Crystal & Symmetry & Case & Method & Result \\
\hline
cubic Nd$_3$Au$_3$Sb$_4$ (neodymium gold antimonide) & I-43d, No. 220 & at 300 K & r2SCAN+rVV10 & phonon frequency below which 50% of the heat is carried for a grain size of 100 nm 35 cm^-1; phonon frequency below which 90% of the heat is carried for a grain size of 100 nm 95 cm^-1 \\
cubic Y$_3$Al$_3$Cr$_2$O$_{12}$ (yttrium aluminum chromium oxide) & Ia-3d, No. 230 & at 300 K & r2SCAN+U & phonon frequency below which 50% of the heat is carried for a grain size of 100 nm 84 cm^-1; phonon frequency below which 90% of the heat is carried for a grain size of 100 nm 266 cm^-1 \\
GeVO4 & I-4 & at 600 K & r2SCAN+U & phonon frequency below which 50% of the heat is carried for a grain size of 100 nm 71 cm^-1; phonon frequency below which 90% of the heat is carried for a grain size of 100 nm 236 cm^-1 \\
quadruple perovskite YCu3Fe4O12 & Im-3 & at 300 K & r2SCAN+U & phonon frequency below which 50% of the heat is carried for a grain size of 100 nm 102 cm^-1; phonon frequency below which 90% of the heat is carried for a grain size of 100 nm 308 cm^-1 \\
RbLi2Ga2B3O9 & P2/c, No. 13 & at a temperature of 300 K & DFT-r2SCAN & phonon frequency below which 50% of the heat is carried for a grain size of 100 nm 79 cm^-1; phonon frequency below which 90% of the heat is carried for a grain size of 100 nm 218 cm^-1 \\
GaAsO4 & C2221 & at 300 K & DFT-r2SCAN & phonon frequency below which 90% of the heat is carried for a grain size of 100 nm 140 cm^-1 \\
monoclinic GdSO$_4$Cl & P2$_1$/c, No. 14 & at 300 K & DFT-r2SCAN & phonon frequency below which 50% of the heat is carried for a grain size of 100 nm 59 cm^-1 \\
Na2Ca3B5O8(SO4)2(OH)2Cl & C2/c & at 300 K & DFT-r2SCAN & phonon frequency below which 50% of the heat is carried for a grain size of 100 nm 70 cm^-1; phonon frequency below which 90% of the heat is carried for a grain size of 100 nm 455 cm^-1 \\
monoclinic PdS$_2$O$_8$ & C2/m, No. 12 & at 600 K & r2SCAN+rVV10 & phonon frequency below which 90% of the heat is carried for a grain size of 100 nm 356 cm^-1 \\
monoclinic Ba$_2$N$_2$F & C2/c, No. 15 & at 300 K & DFT-r2SCAN & phonon frequency below which 90% of the heat is carried for a grain size of 100 nm 153 cm^-1 \\
cubic Zn$_4$B$_6$O$_{12}$S & I-43m, No. 217 & at 600 K & DFT-r2SCAN & phonon frequency below which 50% of the heat is carried for a grain size of 100 nm 91 cm^-1; phonon frequency below which 90% of the heat is carried for a grain size of 100 nm 641 cm^-1 \\
Tm(OH)2Cl & P21/m & at 300 K & r2SCAN+rVV10 & phonon frequency below which 90% of the heat is carried for a grain size of 100 nm 201 cm^-1 \\
tetragonal rubidium tetraperoxotantalate & I-42m, No. 121 & at 300 K & DFT-r2SCAN & phonon frequency below which 90% of the heat is carried for a grain size of 100 nm 132 cm^-1 \\
Ba2PbB6O12 & R-3c & at 300 K & DFT-r2SCAN & phonon frequency below which 90% of the heat is carried for a grain size of 100 nm 127 cm^-1 \\
triclinic C$_3$H$_4$LiN$_7$O & P-1, No. 2 & at 300 K & r2SCAN+rVV10 & phonon frequency below which 50% of the heat is carried for a grain size of 100 nm 68 cm^-1; phonon frequency below which 90% of the heat is carried for a grain size of 100 nm 141 cm^-1 \\
tetragonal barium squarate & I4/mcm, No. 140 & at 600 K & DFT-r2SCAN & phonon frequency below which 90% of the heat is carried for a grain size of 100 nm 226 cm^-1 \\
moganite-type aluminum orthophosphate & - & at 600 K & DFT-r2SCAN & phonon frequency below which 90% of the heat is carried for a grain size of 100 nm 370 cm^-1 \\
triclinic CuS$_2$O$_7$ & P-1, No. 2 & at 300 K & DFT-r2SCAN & phonon frequency below which 50% of the heat is carried for a grain size of 100 nm 59 cm^-1 \\
cubic Al$_6$Cd$_4$O$_{12}$S & I-43m, No. 217 & at 600 K & DFT-r2SCAN & phonon frequency below which 50% of the heat is carried for a grain size of 100 nm 54 cm^-1; phonon frequency below which 90% of the heat is carried for a grain size of 100 nm 302 cm^-1 \\
cubic CaFrBO$_3$ & P2$_1$3, No. 198 & at 300 K & DFT-r2SCAN & phonon frequency below which 90% of the heat is carried for a grain size of 100 nm 232 cm^-1 \\
cubic erbium aluminium garnet & Ia-3d, No. 230 & at 300 K & DFT-r2SCAN & phonon frequency below which 50% of the heat is carried for a grain size of 100 nm 67 cm^-1; phonon frequency below which 90% of the heat is carried for a grain size of 100 nm 353 cm^-1 \\
cubic Mg$_4$P$_6$N$_{12}$Se & I-43m, No. 217 & at 600 K & DFT-r2SCAN & phonon frequency below which 50% of the heat is carried for a grain size of 100 nm 132 cm^-1; phonon frequency below which 90% of the heat is carried for a grain size of 100 nm 400 cm^-1 \\
rhombohedral Cs$_3$B$_{12}$H$_{12}$Br & R-3m, No. 166 & at 300 K & DFT-r2SCAN & phonon frequency below which 50% of the heat is carried for a grain size of 100 nm 31 cm^-1; phonon frequency below which 90% of the heat is carried for a grain size of 100 nm 60 cm^-1 \\
β-vanadium oxysulfate & Pnma, No. 62 & at 600 K & r2SCAN+U & phonon frequency below which 50% of the heat is carried for a grain size of 100 nm 98 cm^-1; phonon frequency below which 90% of the heat is carried for a grain size of 100 nm 928 cm^-1 \\